First-principles data

At the r²SCAN level, diffusion of the pair of substitutional Ni and a vacancy on Si sites along the (114)[1-10] symmetric tilt grain boundary in C11b MoSi2 (remark: not checked against measurements; may be too low, as the bulk's cell is small) shows a migration barrier in the easiest direction minus the bulk's, plus the segregation energy of -4.06 eV.

According to r²SCAN, diffusion of the Si vacancy along the (103)[010] symmetric tilt grain boundary in C11b WSi2 (remark: not checked against measurements) has a migration barrier in the easiest direction minus the bulk's, plus the segregation energy of -0.75 eV.